Computed values

amorphous Ga-Zn oxide (Ga:Zn = 1:1), O atom (bonded to 1 Ga and 2 Zn; 3.22 Å from the defect) at an O vacancy (charge +2; the missing O was bonded to 2 Ga and 1 Zn; nearest metals Ga at 1.8 Å, Zn at 2.5 Å, Ga at 2.6 Å, Ga at 2.7 Å and Ga at 3.4 Å) / LAK on r²SCAN geometries (remark: such values missed their lab check; a learned potential made the glass; includes a lasting rearrangement of the glass) / C_Q (e²qQ/h) of ¹⁷O 4.79 MHz
CaF2 [Fm-3m, cubic], sodium replacing calcium, net spin moment: 1 μB for charge 0, 0 μB for charge -1 / HISS (remark: this method missed its lab check) / transition level ε(0/−) measured from the VBM 1.73 eV / transition level ε(0/−) measured down from the CBM 8.87 eV
C [Fd-3m], Li on C's site, net spin 3 μB at charge 0 and 2 μB at charge -1 / DFT (r2SCAN) (remark: the spin is unsure; this method missed its lab check) / transition level ε(0/−) measured from the VBM 1.88 eV / transition level ε(0/−) measured down from the CBM 2.48 eV
Si(110) surface with every top-layer atom capped by a single H, one impact of a neutral 25 eV Ar atom, perpendicular incidence, target point 0.1 Å from the highest Si, line 0.91 Å from H lying 1.2 Å above the top and 0.10 Å from Si lying at the top, substrate at 0 K, depth zero at the host's highest atom and negative above it / r²SCAN molecular dynamics (remark: one trajectory, not a mean) / rise in potential energy 333 fs into the simulation 13.44 eV / rise in potential energy 374.3 fs into the simulation 13.01 eV
gas-phase protolysis MoH2(EtCp)2 + HCOOH → MoH2(EtCp)(HCOO) + EtCpH, EtCpH: 1-ethylcyclopentadiene / PW6B95-D3(BJ)//ωB97X-D3(BJ) (remark: the same calculation in ωB97M-V missed its lab check on transition metals' reaction enthalpies) / heat of reaction ΔH at 298 K 154.6 kJ mol⁻¹
BiSbTe3 [P2/m, monoclinic], vanadium replacing antimony, ordered alloy / DD-RSH-CAM (remark: this charge state isn't settled) / closest vanadium–tellurium distance, charge state -1 2.94 angstrom / off-center displacement of V (charge state -1) 0.18 angstrom
amorphous In-Ga-Zn oxide (In:Ga:Zn = 3:1:2), In atom (bonded to 6 O; 3.97 Å from the defect) at an O vacancy with one H 3.3 Å away (charge -1; as H on metal; the missing O was bonded to 3 In and 1 Zn; the metals nearest to the vacant site are In at 1.7 Å, In at 2.1 Å, In at 2.5 Å, In at 2.7 Å and Zn at 3.7 Å) / DFT (r2SCAN) (remark: such values missed their lab check, which had only other elements; a learned potential made the glass; it may ionize in a larger cell; metals trap two of the electrons, and in HSE06 such forms are almost never as stable as charge +1) / ¹¹⁵In quadrupolar coupling constant C_Q -264 MHz / quadrupolar asymmetry 0.09
monoclinic HfO2 [P21/c, monoclinic], complex formed by calcium replacing hafnium and nitrogen replacing oxygen, charge -2, spin 1/2, on the O site with 4 Hf at a mean 2.20 Å, about C1 symmetry, nucleus: O with 3 Hf at 2.11 to 2.16 Å and 1 Ca at 2.28 Å, 2.76 Å from the atom with the most spin / hybrid DFT (HSE06) / ¹⁷O A_iso -9.17 MHz / ¹⁷O dipolar hyperfine coupling T (A∥ = a_iso + 2T) -3.78 MHz / CQ(¹⁷O) 1.63 MHz / η_EFG 0.42 / atomic spin population (Voronoi partitioning) 0.020 electrons / s-orbital spin population in the atom's PAW sphere 0.001 electrons
β-Ga2O3, complex formed by carbon replacing oxygen and calcium replacing gallium, charge 0, spin 1/2, on the O site with 3 Ga at a mean 1.91 Å and the Ga site with 6 O at a mean 2.00 Å, about C1 symmetry, nucleus: Ga with 3 O at 1.84 to 1.87 Å and 1 C at 1.95 Å, 1.95 Å from the atom with the most spin / hybrid DFT (HSE06) / ⁶⁹Ga quadrupolar coupling constant CQ -35.5 MHz / η_EFG 0.40 / atomic spin population (Voronoi partitioning) 0.013 electrons / s-orbital spin population in the atom's PAW sphere -0.005 electrons / p-orbital spin population in the atom's PAW sphere -0.001 electrons / d contribution to the site's PAW-sphere spin magnetisation 0.012 electrons
single Br atom on free-standing monolayer hexagonal BN with a one-ring nanopore of six missing atoms, rimmed by 6 atoms each with one H, position: landing site / rev-vdW-DF2 on r²SCAN+rVV10 geometries / net spin moment 1 μ_B
non-crystalline In–Ga–Zn oxide with [In]:[Ga]:[Zn] = 1:4:1, Ga atom (bonded to 4 O; 3.01 Å from the defect) at an O vacancy holding one H (charge -1; as H on metal; the missing O was bonded to 1 In, 1 Ga and 2 Zn; nearest metals Zn at 1.9 Å, Zn at 2.0 Å, Ga at 2.2 Å, In at 2.2 Å and Ga at 3.4 Å) / DFT (r2SCAN) (remark: such values missed their lab check; a learned potential made the glass; metals trap two of the electrons, and in HSE06 such forms are almost never as stable as charge +1; includes a lasting rearrangement of the glass) / NQCC C_Q for Ga-71 9.7 MHz / quadrupolar asymmetry 0.56
2H-AlN, platinum replacing aluminum, net spin moment: 1 μB for charge -2, 0 μB for charge -3 / DD-r²SCAN (remark: such values missed their lab check) / photoluminescence linewidth at 0 K for recombination of a conduction-band electron with the defect in charge state -2 0.40 eV
W2N [I41/amd], free-standing 0.55 nm diameter [110] nanowire, 12 atoms per repeat, as W8N4 / DFT (r2SCAN) (remark: partly reconstructed from the ideal cut; magnetic here, unlike the bulk, perhaps spuriously; functionals differ widely on its moments; its moments gain little, and may vanish with more k-points) / theoretical Eg 0.15 eV
amorphous SiO_x (x = 1.75) in a supercell of composition Si40O70, reaction Si-Si + HCl → Si-Cl + H-Si of one molecule with one Si-Si bond, final (product) state at a representative Si–Si bond (2.34 Å), attacked Si environment 3 O + 1 Si, leaving Si environment 3 O + 1 Si at 102°, 115° and 120° to the bond / r²SCAN+rVV10 (remark: the glass is a bond-switching model) / Bader charge on Si at the site of attack 3.19 e / atoms-in-molecules (AIM) net charge of the leaving silicon 3.12 e / Bader charge on the Cl atom of the molecule -0.75 e / net Bader charge on the transferring H -0.68 e
Hf-site Si near the a-HfO2/a-InGaZn4O7 interface, 1.0 Å into the amorphous HfO2 from interface 1, at a site bonded to 7 O, Fermi level at the VBM of amorphous InGaZn4O7, against Si and hcp Hf / hybrid DFT (HSE06) (remark: one site in one model; includes a wider rearrangement of the stack; a hybrid's energy for a metal is a doubtful reference; not checked against measurements) / formation energy (q = 0) 2.19 eV
an extra Ta atom in amorphous InGaZnO4, charge +5, Fermi level at mid-gap, mean over cells' lowest sites / DD-PBE0 on r²SCAN geometries (remark: not checked against measurements; a learned potential made the glass) / E_sol (ref. free Ta atom) -17.53 eV
the reaction SiCl2OC(CH3)(CHC(CH3)(O))* → SiClOC(CH3)(CHC(CH3)(O))* + Cl* on Sc/Si-terminated ScSi(010) (axes c < a < b) / optB88-vdW//rev-vdW-DF2 (remark: the same calculation in rev-vdW-DF2 missed its lab check) / activation energy from the adsorbed reactant 0.08 eV
wurtzite ZnO with Li on 4.17% of the cation sites and compensating vacancies on 2.08% of the O sites, stress-free, one quasi-random Zn46Li2O47 cell, lowest unconstrained path found for polarization reversal in 48 formula units / HSE06 on r²SCAN+rVV10 geometries (remark: not checked against measurements) / ΔEsw (switching barrier) 46.8 meV per formula unit
wurtzite ZnO, boron replacing oxygen, Δμi = 0 for all elements, relative to the elemental phases / r²SCAN with HSE06 band edges (remark: an unsure finite-size correction; not checked against measurements) / E_form (EF at midgap) 2.71 eV / favored charge state for the Fermi level at the gap center 3 e
reaction Ir(MeCp)* → Ir(cyclo[C(CH2)CHCHCHCH])* + H* on Ir(100) / harmonic transition-state theory on RPBE//rev-vdW-DF2 (remark: an adsorbate's ring lies on the surface, and has nearly left its metal; the barrier may be too low, as DFT didn't follow the whole path) / log10 of the reverse reaction rate per site in s⁻¹ at unit coverages and 300 °C 3.7
a-In-Zn-O (cation ratio In:Zn = 1:5), O atom (bonded to 4 Zn; 3.51 Å from the defect) at an O vacancy holding one H (charge +1; as H on metal; the missing O was bonded to 1 In and 3 Zn; nearest metals In at 2.0 Å, Zn at 2.1 Å, Zn at 2.3 Å, Zn at 3.1 Å and Zn at 3.2 Å) / DFT (r2SCAN) (remark: such values missed their lab check; a learned potential made the glass) / C_Q (e²qQ/h) of ¹⁷O -2.96 MHz / quadrupolar asymmetry 0.64
Cu at the coincidence interface of Ir(111) with bcc Ta(110), 1 solute per 0.77 nm², 6:5 surface unit cell match, twist angle 19.5°, Ta strain 0.8% and -1.3% / RPBE (remark: the same calculation in r2SCAN missed its lab check; an idealized interface, with no sites tried inside the Ta; the conductor would break within itself first) / change in Griffith work of interfacial separation per solute atom (Rice-Wang, negative if embrittling), solute on the iridium fracture surface -0.21 eV
neutral aqueous hydrolysis of SiF3–OSiH3 (a cluster mimicking SiO2) at the Si–O bond, microsolvated by 4 additional waters, in pure water, associative channel / LC-ωPBE-D3(BJ)/SMD//B3LYP-D4 (remark: this method missed its lab check) / Gibbs energy of activation at 25 °C taken as the largest increase from the reactants or any preceding minimum 38.3 kJ mol⁻¹ / decadic logarithm of the Eyring–Polanyi rate per bond in s⁻¹ at 25 °C in neat water 6.1
TiSi2 [Fddd], free-standing 0.62 nm thick (010) film, with a the shortest axis and c the longest, 9 atomic layers, both faces Si-terminated and cut 0.72 Å above the next Ti layer, with 4.9 F atoms/nm² adsorbed in an ordered layer on the top face / RPBE on rescaled r²SCAN geometries (remark: this method missed its lab check on elements' work functions) / work function Φ averaged over both faces 5.09 eV